DFT results

Crystal  Space group  Method  Remark  Formation energy [eV per atom]
HfMnPd6  P63/mmc  r2SCAN  doubtful: it includes the strain energy of another functional's geometry  -0.6
CaCu4Sb2  P42/mnm  PET-OMat-S (machine-learned potential)  -  -0.2
ordered Hf0.5Zr0.5S1.5Se0.5  C2/m  rVV10  -  -1.6
Hf2Ni4ZnGa  P-3m1  PET-OMat-S (machine-learned potential)  -  -0.5
BaNCOI  Pnma  PBEsol  -  -1.5
Ti5V3Al2N6  P3m1  HSE06  -  -1.4
PtPdV6Ge4  Pm  SCAN  doubtful: it includes the strain energy of another functional's geometry  -0.4
fluorite-type PtSn2  Fm-3m  r²SCAN-L  doubtful: it includes the strain energy of another functional's geometry  -0.4
ZrSn3Te4S4  P2/m  r²SCAN+D3(BJ)  doubtful: it includes the strain energy of another functional's geometry  -0.6
LiH4PCO3  P21/c  r²SCAN+D3(BJ)  doubtful: the cell isn't fully relaxed  -1.4
Cu8Se  I4/mmm  r2SCAN  -  0.1
Nb3Rh  Fm-3m  r²SCAN+SOC  -  -0.2